Simulation summary

When Cd3GeS4 (R3m) is calculated with r2SCAN meta-GGA (remark: doubtful: it includes the strain energy of another functional's geometry), the ΔE_mix vs. R3m GeS and R3m CdS is -10.21 meV atom⁻¹.